Compound, System, Functional, Remark, Initial-state contribution to the O 1s binding energy shift from the average over O atoms in the defect-free film [eV], "ΔEB(O 1s, initial state) with respect to the same site in the defect-free cell [eV]"
amorphous indium gallium zinc oxide with an atomic ratio of In:Ga:Zn = 2:3:1, "O atom (bonded to 2 Ga and 1 Zn; 2.69 Å from the defect) at an O vacancy holding one H (charge -1; as H on metal; the missing O was bonded to 1 In and 2 Ga; nearest metals Ga at 1.7 Å, In at 1.8 Å, Ga at 2.1 Å, Ga at 3.0 Å and Ga at 3.5 Å)", r2SCAN, "not checked against measurements; a learned potential made the glass; the structure isn't a minimum in HSE06; metals trap two of the electrons, and in HSE06 such forms are almost never as stable as charge +1; includes a lasting rearrangement of the glass; without the cell's charged background, about 0.2 eV higher per unit of positive charge; with the core hole its sign may differ", 0.14, -0.15
amorphous InGaZnO4 of low density (5.53 g/cm³), "O atom (bonded to 2 In and 1 Ga; 3.61 Å from the defect) at interstitial H (charge +1; as a hydroxyl; nearest metals In at 2.5 Å, In at 2.6 Å, Ga at 2.9 Å, In at 3.2 Å and In at 3.5 Å)", r2SCAN, "not checked against measurements; a learned potential made the glass; without the cell's charged background, about 0.2 eV higher per unit of positive charge; with the core hole its sign may differ", 0.21, 0.02
amorphous InGaO_x (In/Ga = 3/1), "O atom (neighbours Ga at 1.90 Å (which has 5 O), In at 2.06 Å (5 O), In at 2.12 Å (6 O); 2.75 Å from the defect) at interstitial H (charge -1; as H on metal; nearest metals In at 1.8 Å, In at 2.0 Å, Ga at 2.9 Å, In at 3.1 Å and In at 3.3 Å)", r2SCAN, "not checked against measurements; a learned potential made the glass; usually not the lowest form at this charge; without the cell's charged background, about 0.2 eV higher per unit of positive charge; with the core hole its sign may differ", -0.07, -0.52
amorphous InZnO_x (In/Zn = 1/2), "O atom (bonded to 1 In and 3 Zn; 3.75 Å from the defect) at interstitial H (charge +1; as a hydroxyl; nearest metals Zn at 2.4 Å, Zn at 2.4 Å, Zn at 2.5 Å, Zn at 2.6 Å and In at 2.6 Å)", r2SCAN, "not checked against measurements; a learned potential made the glass; without the cell's charged background, about 0.2 eV higher per unit of positive charge; with the core hole its sign may differ", -0.10, 0.06
amorphous In-Ga oxide (In:Ga = 1:2), "O atom (bonded to 1 In and 3 Ga; 3.44 Å from the defect) at an O vacancy (charge 0; the missing O was bonded to 1 In and 2 Ga; nearest metals Ga at 1.6 Å, In at 1.7 Å, Ga at 1.9 Å, Ga at 3.0 Å and Ga at 3.4 Å)", r2SCAN, not checked against measurements; a learned potential made the glass; with the core hole its sign may differ, -0.21, -0.12
amorphous InGaO_x (In/Ga = 2/1), "O atom (bonded to 3 In and 1 Ga; 3.17 Å from the defect) at interstitial H (charge -1; as H on metal; nearest metals In at 1.9 Å, In at 2.3 Å, Ga at 3.0 Å, Ga at 3.1 Å and In at 3.2 Å)", r2SCAN, "not checked against measurements; a learned potential made the glass; usually not the lowest form at this charge; without the cell's charged background, about 0.2 eV higher per unit of positive charge; with the core hole its sign may differ", 0.38, 0.12
amorphous InZnO_x (In/Zn = 1/5), "O atom (bonded to 1 In and 3 Zn; 3.15 Å from the defect) at an O vacancy with one H 2.7 Å away (charge -1; as H on metal; the missing O was bonded to 4 Zn; the metals nearest to the vacant site are Zn at 1.6 Å, Zn at 1.7 Å, Zn at 1.7 Å, Zn at 2.8 Å and Zn at 3.1 Å)", r2SCAN, "not checked against measurements; a learned potential made the glass; metals trap two of the electrons, and in HSE06 such forms are almost never as stable as charge +1; without the cell's charged background, about 0.2 eV higher per unit of positive charge; with the core hole its sign may differ", -0.19, -0.10
amorphous InGaO_x (In/Ga = 1/1), "O atom (bonded to 3 In and 1 Ga; 3.11 Å from the defect) at an O vacancy with one H 2.1 Å away (charge -1; as H on metal; the missing O was bonded to 1 In and 2 Ga; the metals nearest to the vacant site are Ga at 1.4 Å, In at 1.7 Å, Ga at 2.5 Å, Ga at 3.4 Å and Ga at 3.4 Å)", r2SCAN, "not checked against measurements; a learned potential made the glass; the structure isn't a minimum in HSE06; metals trap two of the electrons, and in HSE06 such forms are almost never as stable as charge +1; without the cell's charged background, about 0.2 eV higher per unit of positive charge; with the core hole its sign may differ", 0.64, -0.18
amorphous indium gallium zinc oxide with an atomic ratio of In:Ga:Zn = 1:1:2, "O atom (bonded to 2 In and 2 Zn; 3.61 Å from the defect) at interstitial H (charge -1; as a hydroxyl; nearest metals Zn at 2.4 Å, Zn at 2.4 Å, Zn at 2.5 Å, Zn at 2.8 Å and In at 2.9 Å)", r2SCAN, "not checked against measurements; a learned potential made the glass; it may ionize in a larger cell; metals trap two of the electrons, and in HSE06 such forms are almost never as stable as charge +1; includes a lasting rearrangement of the glass; without the cell's charged background, about 0.2 eV higher per unit of positive charge; with the core hole its sign may differ", 0.05, 0.14
amorphous Ga-Zn oxide (Ga:Zn = 1:1), "O atom (bonded to 1 Ga and 2 Zn; 3.22 Å from the defect) at an O vacancy (charge +2; the missing O was bonded to 2 Ga and 1 Zn; nearest metals Ga at 1.8 Å, Zn at 2.5 Å, Ga at 2.6 Å, Ga at 2.7 Å and Ga at 3.4 Å)", r2SCAN, "not checked against measurements; a learned potential made the glass; includes a lasting rearrangement of the glass; without the cell's charged background, about 0.2 eV higher per unit of positive charge; with the core hole its sign may differ", 0.14, 0.16
amorphous In2O3, "O atom (bonded to 4 In; 3.20 Å from the defect) at interstitial H (charge -1; as H on metal; nearest metals In at 1.9 Å, In at 2.7 Å, In at 2.9 Å, In at 3.1 Å and In at 3.2 Å)", r2SCAN, "not checked against measurements; a learned potential made the glass; usually not the lowest form at this charge; without the cell's charged background, about 0.2 eV higher per unit of positive charge; with the core hole its sign may differ", -0.08, -0.05
amorphous In-Ga-Zn oxide (In:Ga:Zn = 2:1:3), "O atom (bonded to 1 In and 2 Zn; 3.90 Å from the defect) at interstitial H (charge +1; as a hydroxyl; nearest metals In at 2.5 Å, In at 2.6 Å, Ga at 2.6 Å, Zn at 2.7 Å and In at 2.7 Å)", r2SCAN, "not checked against measurements; a learned potential made the glass; without the cell's charged background, about 0.2 eV higher per unit of positive charge; with the core hole its sign may differ", -0.34, 0.10
amorphous indium gallium zinc oxide with an atomic ratio of In:Ga:Zn = 1:4:1, "O atom (bonded to 1 In, 1 Ga and 2 Zn; 2.72 Å from the defect) at an O vacancy with one H 2.5 Å away (charge +1; as H on metal; the missing O was bonded to 3 Ga; the metals nearest to the vacant site are Ga at 1.8 Å, Ga at 2.2 Å, Ga at 2.3 Å, Zn at 2.8 Å and Ga at 3.1 Å)", r2SCAN, "not checked against measurements; a learned potential made the glass; without the cell's charged background, about 0.2 eV higher per unit of positive charge; with the core hole its sign may differ", -0.17, -0.37
amorphous InGaO_x (In/Ga = 1/5), "O atom (bonded to 3 Ga; 2.36 Å from the defect) at an O vacancy (charge 0; the missing O was bonded to 4 Ga; nearest metals Ga at 1.5 Å, Ga at 2.0 Å, Ga at 2.3 Å, Ga at 2.4 Å and Ga at 3.3 Å)", r2SCAN, not checked against measurements; a learned potential made the glass; with the core hole its sign may differ, 0.30, 0.44
amorphous In-Ga-Zn oxide (In:Ga:Zn = 3:2:1), "O atom (bonded to 2 In and 1 Ga; 3.62 Å from the defect) at an O vacancy (charge 0; the missing O was bonded to 3 In; nearest metals In at 1.9 Å, In at 1.9 Å, In at 2.5 Å, In at 3.0 Å and Ga at 3.4 Å)", r2SCAN, not checked against measurements; a learned potential made the glass; with the core hole its sign may differ, -0.14, -0.18
amorphous In-Ga-Zn oxide (In:Ga:Zn = 4:1:1), "O atom (bonded to 4 In; 3.81 Å from the defect) at an O vacancy holding one H (charge -1; as H on metal; the missing O was bonded to 4 In; nearest metals In at 1.6 Å, In at 2.0 Å, In at 2.3 Å, In at 2.7 Å and In at 3.8 Å)", r2SCAN, "not checked against measurements; a learned potential made the glass; it may ionize in a larger cell; metals trap two of the electrons, and in HSE06 such forms are almost never as stable as charge +1; without the cell's charged background, about 0.2 eV higher per unit of positive charge; with the core hole its sign may differ", 0.30, 0.15
amorphous InZnO_x (In/Zn = 5/1), "O atom (bonded to 4 In; 3.15 Å from the defect) (the lower in shift of 2 such) at an O vacancy (charge 0; the missing O was bonded to 3 In and 1 Zn; nearest metals In at 2.1 Å, Zn at 2.1 Å, In at 2.1 Å, In at 2.4 Å and In at 3.8 Å)", r2SCAN, not checked against measurements; a learned potential made the glass; it may ionize in a larger cell; with the core hole its sign may differ, -0.17, 0.06
amorphous GaZnO_x (Ga/Zn = 2/1), "O atom (of a hydroxyl; neighbours Ga at 1.88 Å (which has 4 O), Ga at 1.88 Å (4 O); H at 1.015 Å; 1.01 Å from the defect) at interstitial H (charge +1; as a hydroxyl; nearest metals Ga at 2.4 Å, Ga at 2.6 Å, Zn at 2.6 Å, Ga at 2.6 Å and Zn at 3.2 Å)", r2SCAN, "not checked against measurements; a learned potential made the glass; without the cell's charged background, about 0.2 eV higher per unit of positive charge; with the core hole its sign may differ", 0.84, 1.09
amorphous GaZnO_x (Ga/Zn = 1/5), "O atom (bonded to 4 Zn; 2.61 Å from the defect) at interstitial H (charge -1; as H on metal; nearest metals Zn at 1.6 Å, Zn at 1.8 Å, Zn at 3.1 Å, Zn at 3.2 Å and Ga at 3.3 Å)", r2SCAN, "not checked against measurements; a learned potential made the glass; usually not the lowest form at this charge; without the cell's charged background, about 0.2 eV higher per unit of positive charge; with the core hole its sign may differ", -0.61, -0.37
amorphous indium gallium zinc oxide with an atomic ratio of In:Ga:Zn = 1:3:6, "O atom (bonded to 2 Ga and 2 Zn; 2.69 Å from the defect) at an O vacancy holding one H (charge -1; as H on metal; the missing O was bonded to 1 In, 1 Ga and 2 Zn; nearest metals Zn at 1.5 Å, Ga at 1.7 Å, Zn at 2.0 Å, In at 2.6 Å and Ga at 3.5 Å)", r2SCAN, "not checked against measurements; a learned potential made the glass; metals trap two of the electrons, and in HSE06 such forms are almost never as stable as charge +1; without the cell's charged background, about 0.2 eV higher per unit of positive charge; with the core hole its sign may differ", 0.34, -0.18
amorphous In-Zn oxide (In:Zn = 2:1), "O atom (neighbours Zn at 2.13 Å (which has 4 O), In at 2.16 Å (6 O), In at 2.16 Å (5 O), In at 2.24 Å (6 O); 1.73 Å from the defect) at an O vacancy (charge +2; the missing O was bonded to 3 In and 1 Zn; nearest metals Zn at 2.0 Å, In at 2.4 Å, In at 2.5 Å, In at 2.6 Å and In at 3.3 Å)", r2SCAN, "not checked against measurements; a learned potential made the glass; without the cell's charged background, about 0.2 eV higher per unit of positive charge; with the core hole its sign may differ", 0.63, 0.96
Ga2O3 in the amorphous phase, "O atom (bonded to 3 Ga; 3.00 Å from the defect) at interstitial H (charge -1; as H on metal; nearest metals Ga at 1.7 Å, Ga at 1.9 Å, Ga at 2.8 Å, Ga at 3.2 Å and Ga at 3.3 Å)", r2SCAN, "not checked against measurements; a learned potential made the glass; usually not the lowest form at this charge; without the cell's charged background, about 0.2 eV higher per unit of positive charge; with the core hole its sign may differ", -0.32, -0.10
amorphous In-Ga-Zn oxide (In:Ga:Zn = 5:1:3), "O atom (bonded to 3 In and 1 Zn; 3.92 Å from the defect) at an O vacancy with one H 2.4 Å away (charge -1; as H on metal; the missing O was bonded to 2 In, 1 Ga and 1 Zn; the metals nearest to the vacant site are In at 1.5 Å, In at 1.8 Å, Zn at 2.6 Å, Ga at 2.9 Å and Zn at 3.7 Å)", r2SCAN, "not checked against measurements; a learned potential made the glass; it may ionize in a larger cell; metals trap two of the electrons, and in HSE06 such forms are almost never as stable as charge +1; without the cell's charged background, about 0.2 eV higher per unit of positive charge; with the core hole its sign may differ", -0.18, 0.01